DFT results

With GGA-PBEsol, we obtain for Cu3Au2Sn (C2/m) (remark: doubtful: the cell and its end members may not have kept one structure) a ΔH_mix relative to Cu5Sn (C2/m) and Au5Sn (C2/m) of -24.60 meV per atom.